{"formula": "La6Pd5Pt", "sg": "Immm", "xc": "r2SCAN", "formation enthalpy [eV atom⁻¹]": -0.84}
{"formula": "SnO", "sg": "Pbcm", "xc": "r2SCAN+rVV10", "formation enthalpy [eV atom⁻¹]": -1.38, "observed": "SnO (P4/nmm): formation enthalpy = -286 kJ/mol (298 K)"}
{"formula": "monoclinic Cs2SrHg2I6", "sg": "C2/m", "xc": "r2SCAN+rVV10", "formation enthalpy [eV atom⁻¹]": -1.23}
{"formula": "tetragonal Sr2Ni3RhAs4", "sg": "P-4m2", "xc": "r2SCAN", "formation enthalpy [eV atom⁻¹]": -0.73}
{"formula": "tetragonal TiTa3Mo4", "sg": "P4/mmm", "xc": "r2SCAN", "formation enthalpy [eV atom⁻¹]": -0.15}
{"formula": "Ca(AsF6)2", "sg": "I-42d", "xc": "r2SCAN", "formation enthalpy [eV atom⁻¹]": -2.71}
{"formula": "tetragonal Ca2Rh3AuSn4", "sg": "P-4m2", "xc": "r2SCAN", "formation enthalpy [eV atom⁻¹]": -0.58}
{"formula": "tetragonal Co4ZnAl5", "sg": "P4/mmm", "xc": "r2SCAN", "formation enthalpy [eV atom⁻¹]": -0.42}
{"formula": "Cs2BaV2O7", "sg": "R-3m", "xc": "r2SCAN", "formation enthalpy [eV atom⁻¹]": -2.70}
{"formula": "orthorhombic Ba2CrN3", "sg": "Cmce", "xc": "r2SCAN", "formation enthalpy [eV atom⁻¹]": -1.00}
{"formula": "TiNi2ZnAl4", "sg": "I4/mmm", "xc": "r2SCAN", "formation enthalpy [eV atom⁻¹]": -0.53}
{"formula": "AgZn6Ga", "sg": "Amm2", "xc": "r2SCAN", "formation enthalpy [eV atom⁻¹]": 0.04}
{"formula": "CaPH", "sg": "P21/m", "xc": "r2SCAN", "formation enthalpy [eV atom⁻¹]": -0.87}
{"formula": "rhombohedral PdPt4S8", "sg": "R-3m", "xc": "r2SCAN", "formation enthalpy [eV atom⁻¹]": -0.38}
{"formula": "PdPtAuAl", "sg": "P4mm", "xc": "r2SCAN", "formation enthalpy [eV atom⁻¹]": -0.65}
{"formula": "orthorhombic MnPaPu2O8", "sg": "Cmm2", "xc": "r2SCAN+U", "formation enthalpy [eV atom⁻¹]": -3.20}